compound & case & method & remark & activation barrier (from the adsorbed state) [eV] & transition-state energy (relative to the separated reactants) [eV] & reverse barrier (from the adsorbed products) [eV] & overall barrier (largest rise from any state to a later one, desorption included) [eV] \\
\hline
hydroxylated α-cristobalite SiO$_{2}$(101) (single silanols, 4.9 OH/nm²) & reaction Sn-O-H* + TiCl4 → Sn-O-TiCl3* + HCl (next cycle's ligand exchange; following O-H* + SnCl4 → O-SnCl3* + HCl and then O-SnCl3* + H2O → O-SnCl2(OH)* + HCl and then O-SnCl2(OH)* + H2O → O-SnCl(OH)2* + HCl and then O-SnCl(OH)2* + H2O → O-Sn(OH)3* + HCl; the grafted Sn is bonded to one O and one OH of the surface), 1.63 nm² cell & r2SCAN+rVV10 & this method missed its lab check on barriers; a lower path may exist; the starting surface has a lower form & 0.68 & -0.53 & 0.16 & 0.97 \\